First-principles data

1. tetragonal MoMn$_{2}$Ge$_{5}$ (P-4n2): r2SCAN meta-GGA ΔE$_{f}$ 0.0 eV/atom
2. BaCaMn2O6 (C2221): DFT (PBEsol) ΔE$_{f}$ -2.4 eV/atom
3. monoclinic TiNbZn (Cm): r2SCAN meta-GGA ΔE$_{f}$ -0.1 eV/atom
4. Sc3Mg (Pm-3m): DFT (PBE) ΔE$_{f}$ 0.0 eV/atom
5. rhombohedral Y$_{2}$MgGeO$_{6}$ (R3): r2SCAN meta-GGA ΔE$_{f}$ -3.1 eV/atom
6. monoclinic Y$_{2}$RuSi$_{2}$ (C2/m): r2SCAN meta-GGA ΔE$_{f}$ -0.9 eV/atom
7. GdW2N4 (Pc): r2SCAN meta-GGA ΔE$_{f}$ -1.0 eV/atom
8. orthorhombic NaHf$_{2}$N$_{3}$ (Cmc2$_{1}$): r2SCAN meta-GGA ΔE$_{f}$ -1.5 eV/atom
9. Rb2SrCaF6 (Fm-3m): DFT (PBE) ΔE$_{f}$ -3.4 eV/atom
10. Lu2HfO4S (Amm2): r2SCAN meta-GGA ΔE$_{f}$ -3.5 eV/atom
11. monoclinic K$_{3}$TlAc$_{4}$Se$_{8}$ (C2/m): r²SCAN+rVV10 ΔE$_{f}$ -2.0 eV/atom
12. tetragonal TiVNi$_{4}$Be$_{2}$ (P4/mmm): r2SCAN meta-GGA ΔE$_{f}$ -0.4 eV/atom
13. monoclinic LiTaSiO$_{5}$ (Cc): DFT (PBE) ΔE$_{f}$ -2.7 eV/atom
14. tetragonal RhPd$_{2}$H$_{5}$ (I-4m2): DFT (PBEsol) ΔE$_{f}$ -0.1 eV/atom
15. tetragonal Co$_{3}$Ni$_{2}$Zn (P4/mmm): r2SCAN meta-GGA ΔE$_{f}$ -0.1 eV/atom
16. orthorhombic LiNbO$_{3}$ (Cmme): r2SCAN meta-GGA ΔE$_{f}$ -2.6 eV/atom [measured: LiNbO3 (hexagonal, R3c): formation enthalpy = -2.8299 eV/atom (298 K)]
17. tetragonal ordered Mg$_{2.5}$Cd$_{0.5}$Bi$_{2}$ (P-4m2): r2SCAN meta-GGA ΔE$_{f}$ -0.3 eV/atom
18. triclinic Hg$_{6}$Ge$_{3}$Se$_{11}$ (P1): r2SCAN meta-GGA ΔE$_{f}$ -0.2 eV/atom
19. orthorhombic ScZrAl$_{2}$ (Amm2): r2SCAN meta-GGA ΔE$_{f}$ -0.5 eV/atom
20. monoclinic VSbO$_{5}$ (Cc): r²SCAN+U ΔE$_{f}$ -1.9 eV/atom
21. KAu (Fm-3m): r²SCAN+rVV10 ΔE$_{f}$ -0.1 eV/atom
22. tetragonal Be$_{4}$AlPS$_{4}$ (I-4): r2SCAN meta-GGA ΔE$_{f}$ -1.0 eV/atom
23. monoclinic Li$_{2}$RuTaO$_{6}$ (Pc): r2SCAN meta-GGA ΔE$_{f}$ -2.2 eV/atom
24. orthorhombic Mo$_{2}$IrB$_{6}$ (Cmcm): DFT (PBE) ΔE$_{f}$ -0.4 eV/atom
25. monoclinic BeGeF$_{4}$ (P2$_{1}$/m): r2SCAN meta-GGA ΔE$_{f}$ -2.8 eV/atom
26. monoclinic Li$_{2}$WO$_{4}$·H$_{2}$O (P2/c): r²SCAN+rVV10 ΔE$_{f}$ -2.0 eV/atom
27. tetragonal CdAs$_{2}$ (I4$_{1}$22): r²SCAN+rVV10 ΔE$_{f}$ -0.1 eV/atom [measured: formation enthalpy = -17.5 kJ/mol (tetragonal, 298 K)]
28. tetragonal CsSrF$_{3}$ (P4/mbm): r2SCAN meta-GGA ΔE$_{f}$ -3.7 eV/atom
29. orthorhombic Na$_{2}$PdO$_{2}$ (Immm): DFT (PBE) ΔE$_{f}$ -1.0 eV/atom
30. monoclinic AgIr(SO$_{4}$)$_{2}$ (C2/m): r2SCAN meta-GGA ΔE$_{f}$ -1.1 eV/atom
31. orthorhombic NbMo$_{2}$Co$_{2}$B$_{5}$ (Cmcm): r2SCAN meta-GGA ΔE$_{f}$ -0.4 eV/atom
32. rhombohedral AcAgO$_{2}$ (R-3m): r²SCANh ΔE$_{f}$ -2.3 eV/atom